Calculated properties

r²SCAN predicts that Mn incorporated on the Al sublattice (site 2 of 2) in D022 VAl<sub>3</sub> (1/27 substitution) has a substitutional energy of 0.5 eV.
HSE predicts that NaAg<sub>3</sub>ZrSeS<sub>3</sub> (#160) has a theoretical band gap E<sub>g</sub> of 2.3 eV.
r2SCAN+rVV10 gives the (11-20) surface of YCu3P2 (P-3m1) (5.9 Å film) a theoretical band gap E<sub>g</sub> of 0.0 eV.
HSE12+SOC gives the (11-20) surface of LaAg2Zn (R-3m) (6.9 Å film) a theoretical band gap E<sub>g</sub> of 0.0 eV.